Calculated properties

Task: estimate the HSE06 result for InSb (indium(III) antimonide) in Pmmn.
Answer: computed band-gap energy 0.00 eV
Experimentally, InSb (sphalerite, F-43m) has a band gap of 0.17 eV (300 K, direct).

Q: What does MACE-MPA-0 (machine-learned potential) give for TiTaC2 in R-3m?
A: The volume is 10.7 Å3/atom.

Task: estimate the PET-OMat-S (machine-learned potential) result for NbAlC$_{2}$ in P6$_{3}$mc.
Answer: volume 13.3 Å3/atom

Task: estimate the PET-OMat-S (machine-learned potential) result for SiGe5P8 in Pm.
Answer: lowest q = 0 optical phonon frequency ν$_{opt}$ (minus sign if imaginary) -146.9 cm^-1